DFT results

PBEsol predicts that rock-salt titanium nitride has a ΔHf of -1.96 eV per atom. In experiments on it, the formation enthalpy is -336.4 kJ/mol (298 K, nonstoichiometric compound).

PET-OMat-S (machine-learned potential) predicts that NiPdRu6Si4 (Pm, #6) has a ΔHf of -0.40 eV per atom.

PBE gives yttrium oxide (Y2O3) (R-3c, #167) a ΔHf of -3.56 eV per atom. When Y2O3 (Ia-3) is measured, the formation enthalpy is -1905.3 kJ/mol, or -3.9494 eV/atom (298 K).

PBEsol gives AlGaIn2S6 (Cm, #8) a ΔHf of -0.69 eV per atom.

PBE+D3(BJ) gives AlIn3P2Sb2 (Amm2, #38) a ΔHf of -0.12 eV per atom.

LDA predicts that Mo2S8VW (P-6m2, #187) (remark: doubtful: it includes the strain energy of another functional's geometry) has a ΔHf of -1.17 eV per atom.

PBEsol predicts that Hg2ZnSe3 (P3m1) has a ΔHf of -0.32 eV per atom.

LDA gives Ba3O8W2 (R-3m, #166) (remark: doubtful: it includes the strain energy of another functional's geometry) a ΔHf of -2.66 eV per atom.

PET-OMAD-S (machine-learned potential) predicts that SrC2N2S2 (C2/c) has a ΔHf of -0.47 eV per atom.

PBEsol gives AlN2Y (P-3m1, #164) a ΔHf of -1.38 eV per atom.

PBEsol predicts that NaO2W (R-3m, #166) has a ΔHf of -1.63 eV per atom.

LDA predicts that BiSbS3 (C2/m) has a ΔHf of -0.42 eV per atom.

LDA predicts that ZrTiN2 (P-6m2) has a ΔHf of -2.13 eV per atom.

revTPSS predicts that Si2Ti3V2W (Pm, #6) (remark: doubtful: it includes the strain energy of another functional's geometry) has a ΔHf of -0.22 eV per atom.

PBE gives 6H-zinc sulfide (relaxed from P63mc polymorph 1) a ΔHf of -0.80 eV per atom. As measured, ZnS (β, F-43m) has a formation enthalpy of -203 kJ/mol, or -1.05 eV/atom.

PBEsol predicts that NaNbO2S (P4/mmm) has a ΔHf of -1.98 eV per atom.

PBE predicts that Cr5Ga9Y2 (I4/mmm, #139) has a ΔHf of -0.17 eV per atom.

revTPSS gives Sc2In3AlN6 (Amm2) (remark: doubtful: it includes the strain energy of another functional's geometry) a ΔHf of -0.66 eV per atom.

LDA gives CuRe3Zn4 (Im-3m, #229) (remark: doubtful: it includes the strain energy of another functional's geometry) a ΔHf of 0.47 eV per atom.

PET-MAD-S 1.6 (machine-learned potential) predicts that C4Ta3W (R-3m, #166) has a ΔHf of -0.49 eV per atom.

PBE predicts that MoReS3Se (P3m1, #156) (remark: doubtful: it includes the strain energy of another functional's geometry) has a ΔHf of -0.54 eV per atom.

PBE predicts that iron(II,III) sulfide (Fe3S4) (Fd-3m, #227) (remark: doubtful: it includes the strain energy of another functional's geometry) has a ΔHf of -0.36 eV per atom.

r²SCAN+D3(BJ) predicts that AsGaPTl (R3m, #160) (remark: doubtful: it includes the strain energy of another functional's geometry) has a ΔHf of -0.14 eV per atom.

r²SCAN+rVV10 predicts that Ba3Fe2O5Te (P4/mmm, #123) (remark: doubtful: it includes the strain energy of another functional's geometry) has a ΔHf of -2.24 eV per atom.

PBEsol gives O8PbSiSn2 (P2, #3) a ΔHf of -1.67 eV per atom.

PET-MAD-S 1.6 (machine-learned potential) gives Cu5Mg3 (C222, #21) a ΔHf of -0.01 eV per atom.

MACE-MPA-0 (machine-learned potential) gives Ti2CO (R-3m) a ΔHf of -1.88 eV per atom.

vdW-DF-cx predicts that As5In8Sb3 (Cm, #8) has a ΔHf of -0.12 eV per atom.

MACE-MPA-0+D3(BJ) (machine-learned potential) predicts that Ba2O9SrTi3 (Pm, #6) has a ΔHf of -3.34 eV per atom.

PBEsol predicts that C2InMn6Sn (P4/mmm, #123) has a ΔHf of -0.08 eV per atom.

r²SCAN predicts that LaMg4NaP4 (P2/m, #10) (remark: doubtful: it includes the strain energy of another functional's geometry) has a ΔHf of -1.03 eV per atom.

MACE-MPA-0 (machine-learned potential) predicts that BFePt (Fmmm, #69) has a ΔHf of -0.11 eV per atom.